Q: What does DFT-r2SCAN give for orthorhombic CdZn2S3 [Cmc2_1, orthorhombic]?
A: The total magnetic moment per atom is 0.00 μB per atom.

Task: estimate the r2SCAN+U result for alpha-manganese orthosilicate.
Answer: total magnetic moment per atom 0.00 μB per atom